{"formula": "wurtz-stannite AgCd2GaS4", "xc": "Boltzmann equation in r2SCAN", "fractional contribution of intermode tunnelling to κph at T = 300 K from the phonon Boltzmann equation in r2SCAN [%]": 5.00, "max/min LTC anisotropy at 300 K (DFT-r2SCAN + BTE)": 1.15, "r2SCAN BTE phonon thermal conductivity κph in the direction of poorest heat conduction at 300 K [W m⁻¹ K⁻¹]": 1.84, "mean phonon Γ/ω at 300 K (r2SCAN BTE) [%]": 2.20, "directionally averaged lattice thermal conductivity κL at 300 K from the r2SCAN phonon BTE [W m⁻¹ K⁻¹]": 1.98}
{"formula": "HfAu2", "sg": "I4/mmm, #139", "case": "(110)-oriented surface", "xc": "r2SCAN", "surface energy per unit area [J/m^2]": 1.2}
{"formula": "Cd2SiO4", "sg": "Pnma, #62", "case": "gap: HSE06, wavelength: 420, thickness: 500", "xc": "an independent-particle absorption spectrum (r2SCAN, shifted to HSE06's gap)", "calculated blueshift of the optical absorption onset from the electronic band gap [eV]": 0.77, "420 nm refractive index": 1.77, "Δn(420 nm)": 0.037, "lab value": "Cd2SiO4 (Fddd): size of the birefringence = 0.014 (at 589 nm)"}
{"formula": "Ag2Au3Zn3", "sg": "P4mm, #99", "xc": "r2SCAN", "formation energy [eV/atom]": -0.2}
{"formula": "Pd2InO4", "sg": "I41/a", "case": "temperature: 300, mass of: In, mass: 40.0", "xc": "Boltzmann equation in r2SCAN, with In's mass set to 40", "remark": "without scattering by electrons; metallic, and in good metals electrons carry most of the heat; the lattice part leaves out scattering by electrons, so may be too high", "directionally averaged κL at 300 K from the r2SCAN phonon BTE with one element's mass altered [W m⁻¹ K⁻¹]": 8.37, "maximum directional κL at 300 K from the r2SCAN phonon Boltzmann transport equation with one element's mass modified [W m⁻¹ K⁻¹]": 9.54, "minimum over directions of the lattice thermal conductivity κl at 300 K from r2SCAN Boltzmann transport with mass substitution on one element [W m⁻¹ K⁻¹]": 6.03, "ratio of maximum to minimum directional lattice thermal conductivity at 300 K from the Boltzmann transport equation with r2SCAN and an altered atomic mass for one element": 1.58, "orientationally averaged lattice thermal conductivity κl at 300 K with monoisotopic elements and mass substitution on one species (Peierls–Boltzmann equation, r2SCAN) [W m⁻¹ K⁻¹]": 8.51, "lattice thermal conductivity along the a axis at 300 K from the Boltzmann transport equation in r2SCAN with the atomic mass of one element changed [W m⁻¹ K⁻¹]": 9.54}
{"formula": "N2S3O", "sg": "Cc, #9", "case": "(021)-oriented surface", "xc": "r2SCAN+rVV10", "surface energy per unit area [J/m^2]": 0.2}
{"formula": "BiCo2O6", "sg": "P-31m, #162", "xc": "r2SCAN", "average interband ε2 from 800 to 2500 nm": 17.3, "mean absorption cross section per unit volume of a small sphere in water at wavelengths from 700 to 1350 nm [μm² per μm³]": 15.1, "mean absorption cross section per unit volume of a small sphere in water at wavelengths from 400 to 700 nm [μm² per μm³]": 15.2}
{"formula": "FeTaSe3", "sg": "P21/m, #11", "xc": "Meep, on r2SCAN+rVV10", "WGP ER (λ = 365 nm) [dB]": 20.0, "wire grid polarizer transmission (365 nm) [%]": 67}
{"formula": "Co3Al2B2", "sg": "P2/m", "xc": "r2SCAN", "bulk modulus B0 [GPa]": 205}
{"formula": "Nb8Re", "sg": "I4/mmm, #139", "case": "(100)-oriented surface", "xc": "r2SCAN", "work function φ [eV]": 3.7}
{"formula": "AgHg2BS4", "sg": "Pmn21, #31", "xc": "r2SCAN+rVV10", "magnetic moment [μ_B/atom]": 0.0}
{"formula": "Ag2MgGeTe4", "sg": "I-4, #82", "case": "temperature: 600, carriers: electrons, doping: 19", "xc": "phonons at Γ and the response to a field (r2SCAN+rVV10)", "static dielectric constant εs (AMSET input)": 11.7, "effective polar optical phonon energy ħω_po [meV]": 21}
{"formula": "Mn2FeGa", "sg": "Imm2", "xc": "r2SCAN", "formation energy [eV/atom]": -0.1}
{"formula": "tetragonal double perovskite Sr2GaSbO6", "xc": "r2SCAN+rVV10", "magnetic moment [μ_B/atom]": 0.0}
{"formula": "PbMg2O4", "sg": "Fd-3m, #227", "xc": "r2SCAN", "magnetic moment [μ_B/atom]": 0.0}
{"formula": "ZnAlSbTe", "sg": "R3m, #160", "xc": "r2SCAN with spin-orbit coupling", "r2SCAN+SOC band gap [eV]": 1.44}
{"formula": "TiSn3O8", "sg": "Immm", "xc": "Boltzmann equation in the hybrid HSE06", "wave-like tunneling fraction of κL at 300 K from the Boltzmann transport equation with HSE06 [%]": 2.00, "ratio of maximum to minimum directional lattice thermal conductivity at 300 K from the Boltzmann transport equation with HSE06": 1.50, "lattice contribution to the thermal conductivity at 300 K, minimized over direction (Boltzmann equation, HSE06 hybrid functional) [W m⁻¹ K⁻¹]": 17.27, "average phonon linewidth as a percentage of frequency at 300 K from a BTE calculation at the HSE06 level [%]": 1.40, "directionally averaged HSE06 κL at 300 K [W m⁻¹ K⁻¹]": 20.95}
{"formula": "MnFe6Sn", "sg": "Cmmm, #65", "xc": "r2SCAN", "volume [A^3/atom]": 13}
{"formula": "Mg13Ir3", "sg": "R-3c, #167", "xc": "r2SCAN", "calculated Eg [eV]": 0.0}
{"formula": "VAs6O12", "sg": "R-3, #148", "xc": "r2SCAN", "bulk modulus B0 [GPa]": 21}
{"formula": "Ag4O3", "sg": "I41/amd, #141", "xc": "HSE06", "calculated Eg [eV]": 1.2}
{"formula": "CuNb2Te4", "sg": "Pm", "case": "(001) surface", "xc": "r2SCAN+rVV10", "surface energy per unit area [J/m^2]": 0.5}
{"formula": "ScVB4", "sg": "P6/mmm, #191", "xc": "G0W0 from r2SCAN", "excited-electron lifetime at 2 eV from one-shot GW [fs]": 6.2, "G₀W₀ IMFP for 2 eV electrons [nm]": 1.9, "G₀W₀ IMFP for 5 eV electrons [nm]": 0.8, "quasihole lifetime at 2 eV from one-shot GW [fs]": 10.4, "hole λ_inel (2 eV, G₀W₀) [nm]": 5.6}
{"formula": "NpTi2O6", "sg": "C2/m, #12", "xc": "r2SCAN+U", "G-modulus [GPa]": 71, "Young's modulus (Y) [GPa]": 186}
{"formula": "Sr2CaP2", "sg": "Cmc21, #36", "xc": "strained cells' stresses (r2SCAN+rVV10)", "longitudinal elastic constant cl (input to AMSET) [GPa]": 73}
{"formula": "Y2MoRu3", "sg": "P63/mmc, #194", "case": "spin-orbit: if heavy", "xc": "phonons alone in r2SCAN, at 300 K", "phonon-limited electrical resistivity at 300 K [μΩ·cm]": 56.99, "electron MFP at 300 K (r²SCAN, incl. SOC correction if any) [nm]": 3.5}
{"formula": "Zr3IrN", "sg": "Cmcm, #63", "xc": "r2SCAN", "phonon-limited resistivity at 300 K along the most conductive direction (r2SCAN) [μΩ·cm]": 29.89}
{"formula": "As16S17", "sg": "P2", "case": "(101) surface", "xc": "r2SCAN+rVV10", "surface energy per unit area [J/m^2]": 0.2}
{"formula": "Sr2Al2O5", "sg": "Pbca, #61", "xc": "r2SCAN", "magnetic moment [μ_B/atom]": 0.0}
{"formula": "TiTcSn4", "sg": "I4/mcm, #140", "case": "(102)-oriented surface", "xc": "r2SCAN", "work function φ [eV]": 4.2}
{"formula": "A15 Nb3Sn", "xc": "r2SCAN, from the optical spectrum", "intraband plasma frequency [eV]": 3.61}
{"formula": "Ta3Nb3Sn2", "sg": "R32, #155", "xc": "r2SCAN", "magnetic moment [μ_B/atom]": 0.0}